| Formula | Functional | d(Si-N) to the leaving ligand in the reactant [angstrom] | Total Wiberg-Mayer bond order to the leaving ligand | Relaxed force constant of the bond that breaks [N/m] | net Bader charge on the leaving group in the reactant [e] | De to unrelaxed fragments [kJ/mol] |
|---|---|---|---|---|---|---|
| gas-phase reaction SiMe(NH2)3 → SiMe(NH2)2 + NH2 | PBE0-D3(BJ) | 1.723 | 0.85 | 382 | -0.80 | 469 |
| gas-phase reaction Si(CF3)(NMe2)3 → Si(CF3)(NMe2)2 + NMe2 | PBE0-D3(BJ) | 1.702 | 0.85 | 456 | -0.77 | 411 |